First-principles data

Calculations on the reaction Ti(N(CH3)2)(NH2)* → Ti(N(CH3)2)(NH)* + H* on N/Ti-terminated TiN(100) with harmonic transition-state theory on optB88-vdW//rev-vdW-DF2 (remark: the same calculation in rev-vdW-DF2 missed its lab check on barriers; the barrier may be too low, as DFT didn't follow the whole path) yield a log10 of the forward rate constant in s⁻¹ (200 °C) of 5.3, a log10 of the forward rate constant in s⁻¹ (300 °C) of 6.7, a log10 of the forward rate constant in s⁻¹ (400 °C) of 7.6 and a log10 of the backward rate constant in s⁻¹ (300 °C, per site at unit coverages) of 10.4.

Calculations on NHNH* → 2 NH* on Ir(111) with harmonic transition-state theory on rev-vdW-DF2 (remark: this method missed its lab check on barriers) yield a log10 of the forward rate constant in s⁻¹ (200 °C) of 2.5, a log10 of the forward rate constant in s⁻¹ (300 °C) of 4.3, a log10 of the forward rate constant in s⁻¹ (400 °C) of 5.6, a log10 of the backward rate constant in s⁻¹ (300 °C, per site at unit coverages) of -8.9 and a log10 of the reaction probability per collision from the gas (300 °C) of 0.0.

Calculations on the splitting of surface-bound HCl into adsorbed chlorine and hydrogen atoms on Al-terminated Al3Ta(110) with harmonic transition-state theory on r²SCAN+rVV10//rev-vdW-DF2 (remark: the same calculation in rev-vdW-DF2 missed its lab check on barriers) yield a log10 of the forward rate constant in s⁻¹ (200 °C) of 11.4, a log10 of the forward rate constant in s⁻¹ (300 °C) of 11.5, a log10 of the forward rate constant in s⁻¹ (400 °C) of 11.6 and a log10 of the reaction probability per collision from the gas (300 °C) of -0.4.

Calculations on the reaction Zn(C2H5)2* + MoF5* → Zn(C2H5)2F* + MoF4* on Mo(110) with harmonic transition-state theory on optB88-vdW//rev-vdW-DF2 (remark: the same calculation in rev-vdW-DF2 missed its lab check on barriers; no saddle, as the path falls straight to the products) yield a log10 of the forward rate constant in s⁻¹ (200 °C, per site at unit coverages) of 13.0, a log10 of the forward rate constant in s⁻¹ (300 °C, per site at unit coverages) of 12.9 and a log10 of the forward rate constant in s⁻¹ (400 °C, per site at unit coverages) of 12.8.